Simulation summary

cathodic half-reaction converting [RuF3(H2O)3]⁺ to neutral [RuF3(H2O)3] in aqueous media | ωB97M-V/SMD//B3LYP-D4 with no outer waters and a literature proton hydration energy (remark: this method missed its lab check; the method's mean absolute error on like measurements is 0.49 V) | standard reduction potential vs SHE: 1.43 V
inward hopping of H at the Ru (0001) facet, the most weakly bound atom of an adsorbed layer of 15.7 H atoms/nm² (9 per cell), with the others left on the surface, from its most stable site on the surface to that up to 2.15 Å deep | BEEF-vdW on rescaled rev-vdW-DF2 geometries (remark: not checked against measurements) | overall barrier (without zero-point energy): 0.90 eV
amorphous indium gallium zinc oxide with an atomic ratio of In:Ga:Zn = 2:2:1, Ga atom (bonded to 4 O; 2.73 Å from the defect) at interstitial H (charge -1; as H on metal; nearest metals In at 1.9 Å, In at 2.0 Å, Zn at 2.5 Å, Ga at 2.7 Å and Zn at 3.1 Å) | LAK on r²SCAN geometries (remark: such values missed their lab check; a learned potential made the glass; usually not the lowest form at this charge; includes a lasting rearrangement of the glass) | quadrupole coupling C_Q of ⁷¹Ga: 16.0 MHz
low-density amorphous InGaZnO4 (mass density 5.24 g/cm³) containing an H_i defect, charge +1, as a hydroxyl whose O is bonded to Ga at 1.92 Å, In at 2.24 Å, Zn at 2.35 Å, with the next O 1.62 Å from H | r²SCAN (remark: a learned potential made the glass; this method's wavenumbers just missed their lab check) | harmonic O-H stretch wavenumber: 3074 cm-1 | O-H bond length: 0.996 Å | Bader charge of H: 0.62 e
B–B pair (neutral atoms, isolated), lowest electronic state found, relative to the separate atoms | scalar-relativistic MP2 (remark: not checked against measurements) | interaction energy (0.05 Å apart): 5357.7 eV | interaction energy (0.07 Å apart): 3455.4 eV | interaction energy (0.1 Å apart): 2108.3 eV | interaction energy (0.125 Å apart): 1517.2 eV | interaction energy (0.15 Å apart): 1140.0 eV | interaction energy (0.2 Å apart): 692.0 eV
a free-standing (100) film of 6 cation layers cut from brookite (Pbca) TiO2, indexed on a 9.2 × 5.4 × 5.1 Å cell, bare | PBEsol on r²SCAN+rVV10 geometries (remark: not checked against measurements; these methods wrongly put other TiO2 phases below rutile) | energy relative to the bulk rutile (P42/mnm) phase: 250.6 meV per cation | energy of the crystal that it was cut from relative to the bulk rutile (P42/mnm) phase: -41.9 meV per cation
gaseous RuOCl, name: chlorooxoruthenium | ωB97M-V//ωB97X-D3(BJ) | O 2p share of the extra electron's orbital in the relaxed anion: 56 % | Ru 4d share of the extra electron's orbital in the relaxed anion: 35 % | Cl 3p share of the extra electron's orbital in the relaxed anion: 5 % | root-mean-square radius of the extra electron's orbital in the relaxed anion: 1.6 Å
reaction Cu(acac)2* → Cu(CH3C(O)CHC(CH2)O)(acac)* + H* on Al-terminated θ-CuAl2(001) precovered with 3.8 CH3 per nm², 1.83 nm² cell, acac: acetylacetonate | harmonic transition-state theory on rev-vdW-DF2 (remark: this method missed its lab check on clean surfaces' barriers; the surface itself rearranges; it may split as it lands; the search may have missed a lower arrangement of the layer; may be too fast, as any rise to the separated fragments isn't counted) | log10 of the forward rate constant in s⁻¹ (200 °C): 3.9 | log10 of the forward rate constant in s⁻¹ (300 °C): 5.3 | log10 of the forward rate constant in s⁻¹ (400 °C): 6.4